Computed values

ωB97M-V/SMD//B3LYP-D4 run on aqueous Y(OH)2(H2O)-OY(OH)2(H2O) + OH⁻ reaction (Y–O cleavage, Y2O3 cluster model), 1 M etchant, +3 explicit H2O, hydrolytic cleavage (remark: this method missed its lab check; the metal has fewer neighbors than in many solids, so may react far more easily than its film; the metal may hold too few waters; ωB97M-V's barriers on metals are below measured ones; forms with a further bridge, which can be much lower, were left out) finished: gas-phase electronic component of the free-energy barrier at 25 °C = 54.4 kJ mol⁻¹, continuum solvation contribution to the Gibbs energy of activation at 25 °C = -12.6 kJ mol⁻¹, ZPE correction to the activation free energy at 25 °C = -4.3 kJ mol⁻¹, ΔH_therm contribution to ΔG‡(25 °C) = -1.1 kJ mol⁻¹, entropic contribution (−TΔS‡) to the Gibbs free energy of activation at 25 °C = 1.5 kJ mol⁻¹
ωB97M-V/SMD//B3LYP-D4 run on aqueous-phase Si–N bond breaking by H3PO4 in silicon nitride modeled by the SiH(OH)2-NHSiH3 cluster, associative attack at 1 molar etchant, with 3 more water molecules included explicitly (remark: this method missed its lab check; ωB97M-V's Si-N barriers are far below those from measured etch rates) finished: gas-phase electronic component of the free-energy barrier at 25 °C = -50.9 kJ mol⁻¹, continuum solvation contribution to the Gibbs energy of activation at 25 °C = 18.4 kJ mol⁻¹, ZPE correction to the activation free energy at 25 °C = 14.1 kJ mol⁻¹, ΔH_therm contribution to ΔG‡(25 °C) = -6.4 kJ mol⁻¹, entropic contribution (−TΔS‡) to the Gibbs free energy of activation at 25 °C = 67.6 kJ mol⁻¹
ωB97M-V/SMD//B3LYP-D4 run on aqueous cleavage of the Ge-Ge bond of GeH2(GeH3)-GeH3 (a cluster model of germanium) by HO2⁻ (keeping its O-O bond), 3 additional explicit water molecules, 1 M etchant, direct pathway without adduct formation (remark: this method missed its lab check; ωB97M-V's barriers for Ge and SiGe are far above those from measured etch rates) finished: gas-phase electronic component of the free-energy barrier at 25 °C = 3.9 kJ mol⁻¹, continuum solvation contribution to the Gibbs energy of activation at 25 °C = 62.4 kJ mol⁻¹, ZPE correction to the activation free energy at 25 °C = -10.0 kJ mol⁻¹, ΔH_therm contribution to ΔG‡(25 °C) = 1.8 kJ mol⁻¹, entropic contribution (−TΔS‡) to the Gibbs free energy of activation at 25 °C = 47.5 kJ mol⁻¹
ωB97M-V/SMD//B3LYP-D4 run on oxidation of the In–P bond in InP (modeled as the cluster In(OH)2(H2O)-PH2) by H2O2 together with H3O⁺ in water, nonconcerted oxidation, 3 additional explicit H₂O, 1 M preformed etchant complex (remark: this method missed its lab check; probably too high, as this functional overestimates saddles with a long O-O bond; the metal has fewer neighbors than in many solids, so may react far more easily than its film; the metal may hold too few waters; ωB97M-V's barriers on metals are below measured ones) finished: gas-phase electronic component of the free-energy barrier at 25 °C = 182.5 kJ mol⁻¹, continuum solvation contribution to the Gibbs energy of activation at 25 °C = -55.7 kJ mol⁻¹, ZPE correction to the activation free energy at 25 °C = -10.0 kJ mol⁻¹, ΔH_therm contribution to ΔG‡(25 °C) = 0.9 kJ mol⁻¹, entropic contribution (−TΔS‡) to the Gibbs free energy of activation at 25 °C = -1.2 kJ mol⁻¹
ωB97M-V/SMD//B3LYP-D4 run on aqueous reaction of HF2⁻ and NH4⁺ with Si(NH2)2F-NHSiH3 (a model cluster for Si3N4) that breaks the Si–N bond, extra explicit H2O: 3, etchant: 1 mol/L, preassociated, mechanism: associative (remark: this method missed its lab check; probably overstates the barrier, as another protonated group would leave first; another path, with a much lower barrier, may be taken instead; ωB97M-V's Si-N barriers are far below those from measured etch rates) finished: gas-phase electronic component of the free-energy barrier at 25 °C = 68.3 kJ mol⁻¹, continuum solvation contribution to the Gibbs energy of activation at 25 °C = 1.2 kJ mol⁻¹, ZPE correction to the activation free energy at 25 °C = -8.2 kJ mol⁻¹, ΔH_therm contribution to ΔG‡(25 °C) = 0.3 kJ mol⁻¹, entropic contribution (−TΔS‡) to the Gibbs free energy of activation at 25 °C = -3.6 kJ mol⁻¹
ωB97M-V/SMD//B3LYP-D4 run on rupture of the Si–N linkage of SiF3–NHSi(OH)3 (a molecular model of silicon nitride) by HF and H3O⁺ acting together in water, extra explicit H2O: 3, etchant: 1 mol/L, preassociated, mechanism: associative (remark: this method missed its lab check; ωB97M-V's Si-N barriers are far below those from measured etch rates) finished: gas-phase electronic component of the free-energy barrier at 25 °C = -3.8 kJ mol⁻¹, continuum solvation contribution to the Gibbs energy of activation at 25 °C = 59.8 kJ mol⁻¹, ZPE correction to the activation free energy at 25 °C = -14.2 kJ mol⁻¹, ΔH_therm contribution to ΔG‡(25 °C) = 0.2 kJ mol⁻¹, entropic contribution (−TΔS‡) to the Gibbs free energy of activation at 25 °C = -3.3 kJ mol⁻¹
ωB97M-V/SMD//B3LYP-D4 run on Ge–H oxidation in Ge(SiH3)2(OH)–H (SiGe model cluster) by HO2⁻(aq), stepwise oxidation mechanism, 3 additional explicit waters, etchant concentration 1 mol/L (remark: this method missed its lab check; probably too high, as this functional overestimates saddles with a long O-O bond; ωB97M-V's barriers for Ge and SiGe are far above those from measured etch rates) finished: gas-phase electronic component of the free-energy barrier at 25 °C = 3.1 kJ mol⁻¹, continuum solvation contribution to the Gibbs energy of activation at 25 °C = 59.4 kJ mol⁻¹, ZPE correction to the activation free energy at 25 °C = 1.4 kJ mol⁻¹, ΔH_therm contribution to ΔG‡(25 °C) = 1.7 kJ mol⁻¹, entropic contribution (−TΔS‡) to the Gibbs free energy of activation at 25 °C = 50.3 kJ mol⁻¹
ωB97M-V/SMD//B3LYP-D4 run on Al–Sb hydrolysis (cluster: Al(OH)2(H2O)-SbH2, model for: AlSb, reagent and solvent: water), +3 explicit H2O, pure H2O, hydrolysis (remark: this method missed its lab check; the metal has fewer neighbors than in many solids, so may react far more easily than its film; the metal may hold too few waters; ωB97M-V's barriers on metals are below measured ones) finished: gas-phase electronic component of the free-energy barrier at 25 °C = 85.4 kJ mol⁻¹, continuum solvation contribution to the Gibbs energy of activation at 25 °C = -70.5 kJ mol⁻¹, ZPE correction to the activation free energy at 25 °C = 0.0 kJ mol⁻¹, ΔH_therm contribution to ΔG‡(25 °C) = -3.3 kJ mol⁻¹, entropic contribution (−TΔS‡) to the Gibbs free energy of activation at 25 °C = 8.0 kJ mol⁻¹
ωB97M-V/SMD//B3LYP-D4 run on reaction of H3O⁺(aq) with the low-k SiOCH model cluster SiF3-CH3 that hydrolyzes the Si–C bond, associative attack at 1 molar etchant, with 2 more water molecules included explicitly (remark: this method missed its lab check; probably too high, as the hydronium must stay beside the bond) finished: gas-phase electronic component of the free-energy barrier at 25 °C = 180.2 kJ mol⁻¹, continuum solvation contribution to the Gibbs energy of activation at 25 °C = -38.2 kJ mol⁻¹, ZPE correction to the activation free energy at 25 °C = -4.7 kJ mol⁻¹, ΔH_therm contribution to ΔG‡(25 °C) = -1.6 kJ mol⁻¹, entropic contribution (−TΔS‡) to the Gibbs free energy of activation at 25 °C = 50.7 kJ mol⁻¹
ωB97M-V/SMD//B3LYP-D4 run on aqueous SiH2F-GeH3 + HF2⁻ reaction (Si–Ge cleavage, SiGe cluster model), associative attack at 1 molar etchant, with 3 more water molecules included explicitly (remark: this method missed its lab check; ωB97M-V's barriers for Ge and SiGe are far above those from measured etch rates) finished: gas-phase electronic component of the free-energy barrier at 25 °C = -61.9 kJ mol⁻¹, continuum solvation contribution to the Gibbs energy of activation at 25 °C = 55.4 kJ mol⁻¹, ZPE correction to the activation free energy at 25 °C = 4.8 kJ mol⁻¹, ΔH_therm contribution to ΔG‡(25 °C) = 3.0 kJ mol⁻¹, entropic contribution (−TΔS‡) to the Gibbs free energy of activation at 25 °C = 43.8 kJ mol⁻¹
ωB97M-V/SMD//B3LYP-D4 run on aqueous cleavage of the Si-O bond of Si(OH)-O at a corner of the prism Si6O9, on the edge between its two triangles, whose other corners bear H (a cluster model of SiO2) by HF with H3O⁺, extra explicit H2O: 3, etchant: 1 mol/L, preassociated, mechanism: associative (remark: this method missed its lab check) finished: gas-phase electronic component of the free-energy barrier at 25 °C = 8.6 kJ mol⁻¹, continuum solvation contribution to the Gibbs energy of activation at 25 °C = -6.5 kJ mol⁻¹, ZPE correction to the activation free energy at 25 °C = 9.0 kJ mol⁻¹, ΔH_therm contribution to ΔG‡(25 °C) = -0.5 kJ mol⁻¹, entropic contribution (−TΔS‡) to the Gibbs free energy of activation at 25 °C = 58.7 kJ mol⁻¹
ωB97M-V/SMD//B3LYP-D4 run on the aqueous cleavage of the Si-O bond of Si(OH)3-OSi(OH)3 (a cluster model of SiO2) by acid hydrolysis with H3O⁺, 3 further explicit waters, etchant at 1 mol/L, associative path (remark: this method missed its lab check; probably too high, as the hydronium must stay beside the bond) finished: gas-phase electronic component of the free-energy barrier at 25 °C = -48.9 kJ mol⁻¹, continuum solvation contribution to the Gibbs energy of activation at 25 °C = 65.2 kJ mol⁻¹, ZPE correction to the activation free energy at 25 °C = 9.9 kJ mol⁻¹, ΔH_therm contribution to ΔG‡(25 °C) = -5.1 kJ mol⁻¹, entropic contribution (−TΔS‡) to the Gibbs free energy of activation at 25 °C = 65.6 kJ mol⁻¹